Simulation summary

We ran DFT-r2SCAN on tetragonal CuMoO4 (space group P4/nbm) and found that its ΔEf is -1.5 eV/atom. In the lab, CuMoO4 (P-1) shows a formation enthalpy of -1.63 eV/atom (298 K).
We ran DFT-PBEsol on trigonal Pb5MgSe3Te3 (space group P3m1) and found that its ΔEf is -0.5 eV/atom.
We ran rev-vdW-DF2 on Ti3S4Se2 (space group P3m1) and found that its ΔEf is -1.2 eV/atom.
When rhombohedral Ca2LaAg2Ga7 (space group R-3m) is calculated with r2SCAN-L (remark: doubtful: it includes the strain energy of another functional's geometry), the ΔEf is -0.4 eV/atom.
When tetragonal TlAu2PO4 (space group I-42m) is calculated with DFT-HSE06 (remark: doubtful: it includes the strain energy of another functional's geometry), the ΔEf is -1.0 eV/atom.
When tetragonal Nb3Au5 (space group P4/mmm) is calculated with SevenNet-0 (machine-learned potential), the ΔEf is -0.1 eV/atom.
When tetragonal W5Cr4 (space group I4/mmm) is calculated with DFT-PBEsol, the ΔEf is 0.1 eV/atom.
When orthorhombic NaKSe (space group Cmme) is calculated with WC (remark: doubtful: it includes the strain energy of another functional's geometry), the ΔEf is -0.9 eV/atom.